Calculated properties

[r²SCAN] B11 ZrAg in P4/nmm, No. 129, -1% biaxial strain in the (100) plane: electronic DOS in a window of about ±0.2 eV centered on the Fermi energy = 0.540 states/eV per atom, mean carrier speed at the Fermi energy = 5.001 10⁵ m/s, strain energy = 1.839 meV atom⁻¹, direction-averaged in-plane stress σip (positive for tension) = -1.466 GPa
[TPSS] Ta3WC2N2 in Cm, -1.2% biaxial strain in the (100) plane: electronic DOS in a window of about ±0.2 eV centered on the Fermi energy = 0.374 states/eV per atom
[r²SCAN] CoPd2Ni3 in Amm2, No. 38, -3.6% biaxial strain in the (001) plane: electronic DOS in a window of about ±0.2 eV centered on the Fermi energy = 0.961 states/eV per atom, spin polarisation in the vicinity of the Fermi level = -67.20 %, highest spin magnetic moment among all atomic sites = 2.086 Bohr magnetons
[AM05] NbSbBr in P3m1, -1% biaxial strain in the (0001) plane: electronic DOS in a window of about ±0.2 eV centered on the Fermi energy = 0.593 states/eV per atom, mean carrier speed at the Fermi energy = 3.930 10⁵ m/s
[GGA-PBE] HfWC2 in Pmm2, No. 25, on the lattice of TaWC2: electronic DOS in a window of about ±0.2 eV centered on the Fermi energy = 0.709 states/eV per atom, mean carrier speed at the Fermi energy = 3.181 10⁵ m/s
[DFT-LDA] GeTe3S in Cm, No. 8: electronic DOS in a window of about ±0.2 eV centered on the Fermi energy = 0.309 states/eV per atom
[GGA-PBEsol] CrB-type CaSi in Cmcm: electronic DOS in a window of about ±0.2 eV centered on the Fermi energy = 0.464 states/eV per atom, mean carrier speed at the Fermi energy = 3.736 10⁵ m/s
[GGA-PBE] GdScTe2 in R-3m, +1.6% uniaxial strain along [1-100] (remark: doubtful): electronic DOS in a window of about ±0.2 eV centered on the Fermi energy = 1.008 states/eV per atom, spin polarisation in the vicinity of the Fermi level = -44.46 %
[TPSS] NbCrP8 in C2, on the lattice of VCrP8: electronic DOS in a window of about ±0.2 eV centered on the Fermi energy = 0.251 states/eV per atom
[GGA-PBE] CuSO4 in F-43m, No. 216: electronic DOS in a window of about ±0.2 eV centered on the Fermi energy = 0.971 states/eV per atom, spin polarisation in the vicinity of the Fermi level = -98.44 %, highest spin magnetic moment among all atomic sites = 0.602 Bohr magnetons [experiment: CuSO4 (Pnma): ordered moment = 0.83 μB (for Cu, 4.2 K)]
[GGA-PBE] HfWN2 in P-6m2, -1% biaxial strain in the (10-10) plane: electronic DOS in a window of about ±0.2 eV centered on the Fermi energy = 0.184 states/eV per atom, mean carrier speed at the Fermi energy = 2.864 10⁵ m/s
[r²SCAN] TiTa2Nb2N5 in R3m, No. 160, at 12 GPa: electronic DOS in a window of about ±0.2 eV centered on the Fermi energy = 0.422 states/eV per atom